At the LAK ΔSCF on r2SCAN geometries level, a Ga atom (neighbours O at 1.84, 1.84, 1.86 and 1.87 Å; nearest metal Ga at 2.91 Å; 2.25 Å from the defect) at an O vacancy (charge +2; the missing O was bonded to 1 In and 2 Ga; nearest metals Ga at 2.2 Å, In at 2.3 Å, Ga at 2.4 Å, Ga at 3.4 Å and Zn at 3.5 Å) in In-Ga-Zn oxide (amorphous, 2:3:1 metal atomic ratio) (remark: not checked against measurements; a learned potential made the glass; without the cell's charged background, about 0.2 eV higher per unit of positive charge) shows an EB(Ga 2p) − ⟨EB(Ga 2p, defect-free film)⟩ of 0.29 eV.

At the scalar-relativistic PBE0 level, a single gas-phase pair of neutral He and Rh atoms (lowest-energy state found, with respect to the isolated atoms) (remark: not checked against measurements) shows an E_int at R = 1.3 Å of 2.932 eV, an E_int at R = 1.4 Å of 1.716 eV, an E_int at R = 1.5 Å of 1.037 eV, an E_int at R = 1.6 Å of 0.675 eV, an E_int at R = 1.8 Å of 0.423 eV and an E_int at R = 2 Å of 0.348 eV.

According to TASK on r2SCAN geometries, Se-doped GaAs (F-43m, 3.4×10²⁰ cm⁻³, 1.56% of As sites substituted) (periodic dopants in the neutral charge state, lattice vectors of the r2SCAN-relaxed undoped host, spin-orbit effects omitted) (remark: not checked against measurements) has a Fermi level relative to the conduction band minimum in the rigid-band model of the undoped host with the same number of electrons of 0.539 eV and a N(EF) of the undoped host with rigid bands filled to the same electron concentration of 2.5e+21 per eV per cm³.

At the DD-PBE0 level, interstitial H in amorphous InGaZnO₄ (cooling rate of 3 × 10¹² K/s) (Fermi energy at EC, chemical potential set by ½H₂) (remark: a learned potential made the glass; not checked against measurements; some of its traps are shallow in r2SCAN, and may ionise in a larger cell) shows a standard deviation of the defect formation energy across sites (q = -1) of 0.32 eV.

According to PBEsol on rescaled r2SCAN geometries, a freestanding 2.99-nm-thick (0001)-oriented thin film of hexagonal Ru (space group P6₃/mmc, No. 194) (14-layer slab) has a g(EF), electronic density of states per atom at the Fermi level of 0.922 states/(eV atom).

According to r2SCAN+rVV10//rev-vdW-DF2, AlF-covered Mo(110) (surface cell area 1.12 nm²) (remark: not checked against measurements; lies above a mixture of thinner and denser layers in rev-vdW-DF2) has an integral adsorption energy per adsorbate at 3.6 nm⁻² (negative if bound) of -3.49 eV, an integral adsorption energy per adsorbate at 5.3 nm⁻² (negative if bound) of -3.47 eV, an integral adsorption energy per adsorbate at 8.9 nm⁻² (negative if bound) of -3.54 eV, an integral adsorption energy per adsorbate at 11.6 nm⁻² (negative if bound) of -3.49 eV and an integral adsorption energy per adsorbate at 12.5 nm⁻² (negative if bound) of -3.46 eV.

According to r2SCAN with half a core hole, an O atom (of a hydroxyl; neighbours In at 2.12 Å (which has 6 O), In at 2.20 Å (6 O), In at 2.38 Å (6 O); H at 0.984 Å; 0.98 Å from the defect) at interstitial H (charge +1; as a hydroxyl; nearest metals In at 2.7 Å, In at 2.7 Å, In at 2.8 Å, In at 3.0 Å and In at 3.1 Å) in In-Ga-Zn oxide (amorphous, 4:1:1 metal atomic ratio) (1 eV smearing, energy calibration from the experimental ZnO peak position) (remark: not checked against measurements; a learned potential made the glass; the structure isn't a minimum in HSE06; includes a lasting rearrangement of the glass) has an O K-edge XANES peak height (absolute cross section, peak 1 of 3) of 0.75 Mb, a σ_peak (O K-edge, 2nd of 3 peaks) of 1.19 Mb and a peak absorption cross section σ_peak at the oxygen K edge (3rd peak out of 3) of 0.52 Mb.

At the ωB97M-V//r2SCAN+rVV10 level, the reaction [CH3O3S]* + Ru(EtCp)2 → EtCp* + [CH3O3S]Ru(EtCp) (Ru(EtCp)2 = bis(ethylcyclopentadienyl)ruthenium) at a full inhibitor layer of methanesulfonic acid (bound by MeSO3H + OH* → CH3SO3* + H2O; 3.4 per nm²), less one molecule per cell, on amorphous SiO2 with 4.1 OH per nm² (1.45 nm² cell) (remark: not checked against measurements; from a constrained structure, not a true saddle; one patch of a glass that a learned potential made; the constraint may raise the top; the slab has a lower form) shows a ΔE‡ relative to the separated reactants of 2.97 eV and a reaction barrier from the adsorbed state of 3.94 eV.

At the HSE06-D3//r2SCAN+rVV10 level, TiCl₄ on GaN(10-10) with full OH coverage of the top Ga atoms and full H coverage of the top N atoms (one per atom) (molecular adsorbate, areal density 1.01 nm⁻²) (remark: not checked against measurements) shows an adsorption energy, negative when adsorption is favourable of -1.92 eV.

According to rev-vdW-DF2, an ordered monolayer of the alkyne C20H38 (R-C≡CH → RCC* + ½ H2, R = octadecyl) on bare Au(111) (remark: not checked against measurements; without the herringbone reconstruction; a small difference, which magnifies errors) has a differential reaction energy per molecule from 3.92 to 4.58 molecules/nm² (negative = favorable) of -1.5 eV and a differential reaction energy per molecule from 4.58 to 5.49 molecules/nm² (negative = favorable) of -1.2 eV.

At the RPBE//r2SCAN+rVV10 level, the reaction CH3O3S* + H2O → MeSO3H + OH* at a full inhibitor layer of methanesulfonic acid (bound by MeSO3H → CH3SO3* + ½ H2; 6.1 per nm²) on clean W(110) surface (1.48 nm² supercell) (remark: r2SCAN+rVV10 missed its lab check on layers' densities and losses; a higher saddle may lie on the way; a lower path may exist; includes a rearrangement of the surface; the top comes before the co-reactant splits) shows a reaction barrier from the adsorbed state of 2.97 eV.

According to LC-ωPBE + transition-state theory with a kT/h prefactor, Si dangling-bond defect of the Si_2O≡Si type near the interface of SiO₂ on Si(001) (1.2 Å into the Si from interface 1, total charge 0, reaction: Si• + H2 → Si-H + H) (remark: one path at one site in one model; the released atom ends up bonded, not free; the same calculation in HSE06 missed its lab check) has a lg(kf/s⁻¹), ZPE-corrected, at 125 °C of 3.4, a lg(kf/s⁻¹), ZPE-corrected, at 400 °C of 7.5, a log10 k_−1 (k_−1 in s⁻¹, reverse step, ZPE-corrected) at 125 °C of -2.5 and a log10 k_−1 (k_−1 in s⁻¹, reverse step, ZPE-corrected) at 400 °C of 4.0.

At the PBEsol level, an iron interstitial defect (Feᵢ) in 3C-SiC (in the most stable geometry along its diffusion pathway) (remark: not checked against measurements) shows a lowest principal value of the force dipole tensor at defect charge q = 0 (positive when it dilates the crystal) of 10.6 eV, an intermediate eigenvalue of the elastic dipole tensor in charge state 0 (positive for lattice expansion) of 13.0 eV and a P1 in the 0 charge state (elastic dipole principal values ordered P1 ≥ P2 ≥ P3, positive for dilatation of the crystal) of 13.0 eV.

At the LDA level, a 4-layer stack of InSe in AbbA BccB CaaC BccB stacking (sites lettered from the bottom, anions in capitals) (remark: not checked against measurements) shows an interlayer gap d between layers 1 and 2 from the bottom, measured between facing atomic planes of 2.867 Å, an interlayer gap d between layers 2 and 3 from the bottom, measured between facing atomic planes of 2.867 Å and an interlayer gap d between layers 3 and 4 from the bottom, measured between facing atomic planes of 2.866 Å.

At the r2SCAN+rVV10 level, HfO₂ in the tetragonal P42/nmc structure with Sr replacing 3.12% of the cations, charge-balanced by vacancies on 1.56% of the O sites (cell and ions relaxed to zero stress, single Hf₃₁SrO₆₃ SQS cell) (remark: the tetragonal cell is distorted, and is tetragonal only on average) shows an ECN(Sr) of 7.6, a mean Sr bond length of 2.525 Å, an ECN(Hf) of 6.6, a mean Hf bond length of 2.130 Å, an ECN(O) of 3.3 and a mean O bond length of 2.134 Å.

According to r2SCAN, polar orthorhombic ZrO₂ (space group 29) with a cation-site Ti fraction of 6.25% ((111) layer strained biaxially by -3%, random alloy modelled by a single Zr₃₀Ti₂O₆₄ SQS, no domain walls, long axis as 1 and polarization direction as 3, fluorite taken as the nonpolar reference) (remark: not checked against measurements) has a d33,f along the film normal of -4.44 pm/V.

According to DD-PBE0 on HSE06 geometries, interstitial C next to interstitial C in diamond cubic Si (space group Fd-3m) (charge -1, spin 1/2, about Cs symmetry, nucleus: Si with 1 C at 1.79 Å and 3 Si at 2.33 to 2.38 Å, 1.79 Å from the atom with the most spin) has a N↑ − N↓ in the atom's Voronoi cell of 0.019 electrons.

According to RPBE//rev-vdW-DF2, adsorbed CH₂C(CH)O on Si-terminated NiSi₂(111) (remark: the same calculation in rev-vdW-DF2 missed its lab check) has a reaction energy to form it from the gases CH₄, H₂O and H₂ of 4.45 eV.

According to RPBE, a hydrogen interstitial defect (Hᵢ) in cubic Nb (space group Im-3m, No. 229) (remark: not checked against measurements) has a formation energy above that of the most favorable H site of 0.00 eV.

According to PBEsol on r2SCAN geometries, an extra Cu atom in ordinary-density amorphous SiO₂ built by bond switching (total charge +1, sample mean over the set of cells) (remark: not checked against measurements; the glass is a bond-switching model) has a migration energy barrier to a distance of 10 Å, referenced to the lowest site of 0.74 eV.

According to RPBE//rev-vdW-DF2, Al(Me-amd)Cl₂(a) → AlCl₂(a) + Me-amd(a) over IrAl(110) with Al/Ir termination (Me-amd: N,N'-dimethylacetamidinate) (remark: this method puts whole depositions too far uphill) has a reaction energy with each species adsorbed separately of -0.13 eV.

At the harmonic transition-state theory on r2SCAN+rVV10//rev-vdW-DF2 level, *CH₃OH → *CH₂OH + *H on CH₂CHCH₂*-precovered Rh(111), 3.0 CH₂CHCH₂* nm⁻² (surface cell area 1.01 nm²) (remark: the same calculation in rev-vdW-DF2 missed its lab check on clean surfaces' barriers; the slab's lower magnetic state isn't used) shows a log10 k_fwd (s⁻¹) at 200 °C of 6.3, a log10 k_fwd (s⁻¹) at 300 °C of 7.2, a log10 k_fwd (s⁻¹) at 400 °C of 7.8 and a log₁₀(k_−1/s⁻¹), reverse step, per site with θ = 1 for each reacting adsorbate, T = 300 °C of 6.2.

According to LAK on r2SCAN geometries, a Ga atom (bonded to 4 O at 1.80 to 1.86 Å) in In-Ga-O in the amorphous phase (In:Ga at. ratio 1:2) (melt-quench model no. 2, without defects) (remark: such values missed their lab check; a learned potential made the glass) has a C_Q(⁷¹Ga) of 17.7 MHz.

At the B2GP-PLYP-D3(BJ)//ωB97X-D3(BJ) level, the dissociation of an isolated TaCl₂Br₃ molecule into TaClBr₃ and Cl⁻ upon capture of a free electron (remark: not checked against measurements) shows a 0 K thermochemical limit for the reaction of 0.16 eV.